Crystal, Space group, System, Theory, Remark, Result
Na2SrPbCl6, R3, +3.38% shear strain between [11-20] and [1-100], r2SCAN meta-GGA, without LO-TO splitting, top zone-centre optical mode 221 cm^-1
monoclinic RbCdClBr2, No. 11, -, LAK, doubtful: it includes the strain energy of another functional's geometry, enthalpy of formation -1.69 eV atom⁻¹
tetragonal Nb10MnRe, No. 139, -, r2SCAN+rVV10, -, volume per atom 16.9 A^3/atom
tetragonal Hf2CrIn, No. 123, +2.4% axial strain in the [100] direction, DFT (PBEsol), "doubtful: differences from other cells or methods may come from unequal k-meshes, smearings or other settings; without LO-TO splitting", top zone-centre optical mode 206 cm^-1